Simulation summary

With DFT-PBEsol, we obtain for a neutral missing Mg atom (11-fold site) in tetragonal AgMg₅Rh (P4/mmm) (28-atom host supercell, chemical potentials taken from the elemental phases) a formation energy of 0.57 eV.
Calculations on a neutral missing Ga atom (site 2 of 3) in tetragonal As₂Ga₃Sb (P4̄m2) (24-atom host supercell, chemical potentials taken from the elemental phases) with DFT-HSE06 (remark: doubtful: it includes the strain energy of another functional's geometry) yield a formation energy of 3.01 eV.